Simulation summary

We ran r2SCAN on interstitial Au in Zn2SnO4 (space group P4122) and found that its Bader charge of the Au atom in charge state +1 is 0.44 e.